Calculated properties

Compound & Space group & Method & Remark & Density of states within about 0.2 eV of the Fermi level [states/eV per atom] \\
\hline
WCs$_{2}$Br$_{4}$I$_{2}$ & I4/mmm, No. 139 & r2SCAN-L & doubtful: a missing or small moment may come from starting with too little spin, or none & 1.383 \\
Hf$_{2}$Ir$_{2}$Zn & P4/mbm, tetragonal & MS0 & - & 0.650 \\